At the revPBE+D3(BJ) level, Ga4Sb3P (space group P-43m) (remark: doubtful: it includes the strain energy of another functional's geometry) shows a mixing energy relative to GaSb and GaP in the F-43m structure of 43.21 meV per atom.
At the revPBE+D3(BJ) level, tetragonal Ga2SbP (space group P-4m2) (remark: doubtful: it includes the strain energy of another functional's geometry) shows a mixing energy relative to GaSb and GaP in the F-43m structure of 63.57 meV per atom.